Calculated properties

crystal, space group, method, computed band gap [eV]
Au₂Cu₃Al₂, C2/m, r²SCAN+SOC, 0.00